DFT results

- reaction Rh(EtCp)* → Rh* + (EtCp)* on Rh(111): harmonic transition-state theory on RPBE//rev-vdW-DF2 (remark: DFT didn't follow the whole path) log10 of the forward rate constant in s⁻¹ (200 °C) -3.6, log10 of the forward rate constant in s⁻¹ (300 °C) -0.8, log10 of the forward rate constant in s⁻¹ (400 °C) 1.1, log10 of the backward rate constant in s⁻¹ (300 °C, per site at unit coverages) 7.2
- L21 Rh$_2$CuSn, (111) single crystal, transport along [10$\bar{1}$], fully diffuse surface scattering (p = 0): r²SCAN + a Boltzmann size-effect model (remark: not checked against measurements; its bulk resistivity comes from a calculation that missed its lab check) thin-film resistivity at 295 K (5 nm thick) 17.9 μΩ cm, thin-film resistivity at 295 K (10 nm thick) 11.6 μΩ cm, thin-film resistivity at 295 K (20 nm thick) 8.10 μΩ cm